## outward transport of sulfur atoms at the NiSi2 (111) facet terminated by silicon, absorbed S (up to 2.58 Å deep) to adsorbed, each in its lowest-energy site, 2.0 atoms/nm²
RPBE + harmonic transition-state theory on rescaled rev-vdW-DF2 geometries and vibrations results
remark: not checked against measurements; a host atom moved far off its site; metastable, as a structure with a displaced host atom lies lower; the saddle leads to a state with a displaced host atom
log10 of the rate constant in s⁻¹ (200 °C): 12.0
log10 of the rate constant in s⁻¹ (300 °C): 12.2
log10 of the rate constant in s⁻¹ (400 °C): 12.4

## hafnium zirconate [Pc], N-Al pair (N_O–Al_Hf), polar orthorhombic phase, Hf and Zr in alternate (001) planes, charge +1, at a 3-fold site of O, C1 symmetry, local vibrational mode: the only one, mainly a stretch of O-N
DFT (r2SCAN) results
remark: its lab check passed, but had no case like this
isotope shift of the harmonic wavenumber (¹⁵N in place of ¹⁴N at the defect's N): -15.0 cm-1
isotope shift of the harmonic wavenumber (¹⁸O in place of ¹⁶O at an O 1.42 Å from the defect's N): -26.1 cm-1